DFT results

Within r2SCAN on r2SCAN+rVV10 geometries, one N2 molecule in SiO2 (amorphous, densified) (at one cell's bottleneck, in a ring of 9 Si and 9 O atoms, centred 2.12 Å from the nearest atom of the undisturbed glass, closest contact N to O 2.42 Å) (remark: not checked against measurements; the glass is a bond-switching model) is found to have a permeation activation energy EP (maximum along the most favorable pathway through the glass, measured from the free gas) of 2.34 eV and a diffusion barrier (highest point on the lowest-barrier path through the glass, relative to the lowest-energy site) of 2.01 eV.
Within r2SCAN on r2SCAN+rVV10 geometries, one triplet O2 molecule in organosilicate glass (SiCOH) with one methyl group to each Si (modelled as Si22C22O33H66) (at one cell's bottleneck, centred 1.83 Å from the nearest atom of the undisturbed glass, closest contact O to H 2.51 Å) (remark: not checked against measurements; the glass is a bond-switching model; the search can miss sites where the gas takes an electron or reacts; the top is approximate, as no saddle converged) is found to have a permeation activation energy EP (maximum along the most favorable pathway through the glass, measured from the free gas) of 0.17 eV and a diffusion barrier (highest point on the lowest-barrier path through the glass, relative to the lowest-energy site) of 0.23 eV.
Within r2SCAN+rVV10, one HCl molecule in organosilicate glass (SiCOH) with 25% of its bridges as Si-CH2-Si (Si32C16O48H32 model) (remark: not checked against measurements; the glass is a bond-switching model; in some cells the top is approximate, as no saddle converged, or what the saddle joins is unconfirmed, or the barrier is only a lower bound for its path, or a lower path may be missing) is found to have a median permeation activation energy EP (5 cells, maximum along the most favorable pathway through the glass, measured from the free gas) of 0.63 eV, a permeation barrier including zero-point energy, from the gas phase to the top of the easiest path through the glass (median over 5 cells) of 0.69 eV, a migration barrier from the lowest-energy site to the highest saddle point on the most favorable path through the glass, median across 5 simulation cells of 1.10 eV and a diffusion barrier including zero-point energy, from the lowest-energy site to the top of the easiest path through the glass (median over 5 cells) of 1.11 eV.
One He atom in amorphous Si42C10O64 cell representing H-free SiOC with 9 at.% C (at one cell's bottleneck, in a ring of 12 Si, 1 C and 11 O atoms, centred 2.86 Å from the nearest atom of the undisturbed glass, closest contact He to O 2.87 Å) was studied in r2SCAN+rVV10 (remark: not checked against measurements; the glass is a bond-switching model; the top is approximate, as no saddle converged), where its permeation activation energy EP (maximum along the most favorable pathway through the glass, measured from the free gas) equals -0.02 eV, its diffusion barrier (highest point on the lowest-barrier path through the glass, relative to the lowest-energy site) equals 0.02 eV and its zero-point energy (ZPE) correction to the energy barrier for permeation equals 0.01 eV.
Within PBE0-D3(BJ) on r2SCAN+rVV10 geometries, one He atom in amorphous Si40O40N18C10H14 cell representing SiOCN with 11 at.% H (at one cell's bottleneck, in a ring of 9 Si, 6 N and 3 O atoms, centred 1.66 Å from the nearest atom of the undisturbed glass, closest contact He to H 1.85 Å) (remark: not checked against measurements; the glass is a bond-switching model) is found to have a permeation activation energy EP (maximum along the most favorable pathway through the glass, measured from the free gas) of 0.17 eV and a diffusion barrier (highest point on the lowest-barrier path through the glass, relative to the lowest-energy site) of 0.23 eV.
Within r2SCAN+rVV10, one NO molecule in OSG (SiCOH) with two methyl groups per three Si atoms (modeled as Si27C18O45H54) (remark: not checked against measurements; the glass is a bond-switching model; the search can miss sites where the gas takes an electron or reacts; in some cells one of the path's saddles is unconfirmed, so the barrier may be too low, or the top is approximate, as no saddle converged, or what the saddle joins is unconfirmed) is found to have a median permeation activation energy EP (5 cells, maximum along the most favorable pathway through the glass, measured from the free gas) of 0.05 eV and a permeation barrier including zero-point energy, from the gas phase to the top of the easiest path through the glass (median over 5 cells) of 0.08 eV.
Within r2SCAN+rVV10, one N2 molecule in borophosphosilicate glass (Si28B6P4O75, B:P:Si = 3:2:14) (at one cell's bottleneck, in a ring of 5 Si, 2 B and 7 O atoms, centred 1.97 Å from the nearest atom of the undisturbed glass, closest contact N to B 2.59 Å) (remark: not checked against measurements; the glass is a bond-switching model) is found to have a permeation activation energy EP (maximum along the most favorable pathway through the glass, measured from the free gas) of 0.99 eV, a diffusion barrier (highest point on the lowest-barrier path through the glass, relative to the lowest-energy site) of 1.19 eV and a zero-point energy (ZPE) correction to the energy barrier for permeation of 0.05 eV.
One NH3 molecule in hydrogenated amorphous silicon, with 10% H (modelled as H12Si108) (at one cell's bottleneck, centred 1.01 Å from the nearest atom of the undisturbed glass, closest contact N to Si 1.89 Å) was studied in rev-vdW-DF2 on r2SCAN+rVV10 geometries (remark: not checked against measurements; a learned potential made the glass; bonds of the glass change; for the intact gas, which may also react with the glass; the gas only turns or shifts at the saddle; the barrier is only a lower bound for its path; a lower path may be missing; the top is approximate, as no saddle converged), where its permeation activation energy EP (maximum along the most favorable pathway through the glass, measured from the free gas) equals 3.68 eV and its diffusion barrier (highest point on the lowest-barrier path through the glass, relative to the lowest-energy site) equals 4.83 eV.